Computed values

Within PBEsol, the ZnPtSr(100) surface (No. 129) (4.3-Å-thick slab) is found to have a γ_surf of 0.8 J/m². Al4Cu3Ag2Ti (No. 8) was studied in HSE06, where its N(E) within ~0.2 eV of E_F equals 0.366 states/eV per atom. A neutral native Sn interstitial (Sn_i) in Sn2CuAu (No. 1) (24-atom simulation cell) was studied in WC, where its N(E) within ~0.4 eV of E_F equals 0.363 states/eV per atom. the AuRu2Y3(110) surface (No. 123) (9.6-Å-thick slab) was studied in r²SCAN+D3(BJ)+SOC, where its N(E) within ~0.2 eV of E_F equals 0.738 states/eV per atom.